Simulation summary

SrGa2Al (Pnma), (001) surface, 11.4 Å film | DFT-PBEsol | surface energy per unit area 0.89 J m-2
RhNiCu4 (P4/mmm), (110) surface, 3.6 Å film | DFT (r2SCAN) (remark: doubtful) | surface energy per unit area 1.93 J m-2
FeAl (Imma), (010) surface, 8.0 Å film | DFT (r2SCAN) | surface energy per unit area 2.05 J m-2
(111)-oriented fluorite-type RaF2 surface, 11.0 Å thick film | PET-MAD-S 1.6+D3(BJ) (machine-learned potential) | surface energy per unit area 0.45 J m-2
iron silicide FeSi2 (No. 123), (001) surface plane, 10.2 Å thick film | DFT (LDA) (remark: doubtful: it includes the strain energy of another functional's geometry) | surface energy per unit area 2.42 J m-2
MgAg8Sn2 intermetallic (No. 12), (100) surface plane, 14.6 Å thick film | PET-OMat-S (machine-learned potential) | surface energy per unit area 0.58 J m-2
ScHfIrCu intermetallic (No. 216), (110) surface plane, 9.1 Å thick film | SevenNet-0 (machine-learned potential) | surface energy per unit area 1.17 J m-2
TaSi (P213), (001) surface, 5.0 Å film | BEEF-vdW | surface energy per unit area 2.29 J m-2
Cu2CdSiS2Se2 (Fmm2), (110) surface, 11.1 Å film | MACE-MPA-0 (machine-learned potential) | surface energy per unit area 0.49 J m-2
lithium barium arsenide Li2BaAs2 (No. 139), (100) surface plane, 13.5 Å thick film | MS2 (remark: doubtful: it includes the strain energy of another functional's geometry) | surface energy per unit area 0.86 J m-2
cesium vanadium chloride CsVCl6 (No. 12), (010) surface plane, 17.2 Å thick film | r²SCAN+SOC (remark: doubtful: it includes the strain energy of another functional's geometry) | surface energy per unit area 0.05 J m-2
(11-20)-oriented Ta4CN3 surface (No. 187), 7.4 Å thick film | DFT (LDA) (remark: doubtful: it includes the strain energy of another functional's geometry) | surface energy per unit area 3.40 J m-2
Ca2Zn3Al intermetallic (No. 194), (10-10) surface plane, 4.8 Å thick film | DFT (LDA) (remark: doubtful: it includes the strain energy of another functional's geometry) | surface energy per unit area 1.27 J m-2
gold gallium telluride Au2GaTe3 (No. 9), (010) surface plane, 19.7 Å thick film | PET-OMAD-S (machine-learned potential) | surface energy per unit area 0.26 J m-2
(010)-oriented Pd2AsTe surface (No. 14), 12.9 Å thick film | DFT (r2SCAN) | surface energy per unit area 0.72 J m-2
scandium platinum selenide Sc6PtSe2 (No. 189), (10-10) surface plane, 12.9 Å thick film | DFT (r2SCAN) | surface energy per unit area 0.70 J m-2